DFT results

a-InGaZnO (In:Ga:Zn = 2:1:1), Zn atom (bonded to 4 O; 3.52 Å from the defect) at an O vacancy holding two H (charge +2; as one H on metal and a hydroxyl; the missing O was bonded to 1 In, 1 Ga and 2 Zn; nearest metals In at 1.8 Å, Zn at 2.0 Å, Zn at 2.2 Å, Ga at 2.4 Å and Zn at 3.6 Å) | DFT-r2SCAN (remark: not checked against measurements; a learned potential made the glass; without the cell's charged background, about 0.2 eV higher per unit of positive charge; with the core hole its sign may differ) | initial-state Zn 1s binding-energy shift (relative to its element's mean in the defect-free film) -0.09 eV | initial-state Zn 1s binding-energy shift (relative to the same atom without the defect) -0.10 eV
(100) face of bare copper, ordered monolayer of the sulfonic acid C12H26O3S (R-SO3H → RSO3* + ½ H2, R = dodecyl), 3.94 molecules per nm², 1 per cell | r2SCAN+rVV10 on rev-vdW-DF2 geometries (remark: this kind of calculation missed its lab check; such changes were mostly too negative) | change in work function on coating -2.02 eV
α-quartz SiO2(10-10) with 7.6 vicinal silanols per nm², etch step (*O)3Si(OH) + HCl(g) → (*O)3SiCl + H2O(g) (HCl replacing OH), 1.31 nm² cell | transition-state theory on r2SCAN+rVV10 (remark: this method missed its lab check on barriers) | log10 of the rate of crossing the barrier in s⁻¹ (from the gas at 1 Torr, per free site, 25 °C) -16.1 | log10 of the rate of crossing the barrier in s⁻¹ (from the gas at 1 Torr, per free site, 250 °C) -8.4 | log10 of the rate of crossing the barrier in s⁻¹ (from the gas at 1 Torr, per free site, 600 °C) -4.2 | log10 of the rate constant of crossing the barrier in s⁻¹ (from the adsorbed state, 25 °C) -12.4 | log10 of the rate constant of crossing the barrier in s⁻¹ (from the adsorbed state, 250 °C) -2.0 | log10 of the rate constant of crossing the barrier in s⁻¹ (from the adsorbed state, 600 °C) 3.6
Ti(OiPr)4 adsorbed on bare Mo(110), coverage 0.65 per nm², intact | r2SCAN+rVV10 | shortest bond from adsorbate O to surface Mo 2.13 Å | largest change in Ti-O bond length on adsorption 0.216 Å | largest change in C-O bond length on adsorption 0.045 Å | largest change in C-H bond length on adsorption 0.022 Å